DFT results

With PBEsol on HSE06 geometries, we obtain for B on Si's site next to C on N's site in beta-Si3N4 (P63/m) (charge -1, spin 1/2, on the N site with 3 Si at a mean 1.73 Å, about Cs symmetry, nucleus: N with 3 Si at 1.73 to 1.74 Å, 2.86 Å from the atom with the most spin, mean of 2 alike) an isotropic ¹⁴N hyperfine coupling a of 5.07 MHz, an axial ¹⁴N hyperfine coupling b (A∥ = a + 2b) of 3.27 MHz, a quadrupole coupling eQVzz/h of ¹⁴N of -1.84 MHz and a net spin on the atom (in its Voronoi cell) of 0.062 electrons.